Cd2ZnSeTe2 (space group Imm2) (+3% biaxial strain in the (100) plane, other dimensions held) was studied in LDA (remark: doubtful: the gap is so narrow that the bands may be inverted), where its hole effective mass (harmonic mean over directions) equals 0.073 m_0. HgZn2PSb (space group P4mm) was studied in LDA (remark: doubtful: it relaxed to a cell whose proportions differ from the given one's by over 8%), where its V/N equals 21.2 A^3/atom.